| Compound | Space group | Functional | N(E) within ~0.2 eV of E$_{F}$ [states/eV per atom] | G$_{VRH}$ [GPa] | E$_{VRH}$ [GPa] | Voigt-Reuss-Hill Poisson ratio ν$_{VRH}$ | Longitudinal sound velocity v$_{l}$ (polycrystalline) [km/s] | Transverse elastic wave velocity in the polycrystal [km/s] |
|---|---|---|---|---|---|---|---|---|
| Ba2N2Te | C2/m | HSE06 hybrid DFT | 0.393 | 18.15 | 46.83 | 0.290 | 3.465 | 1.884 |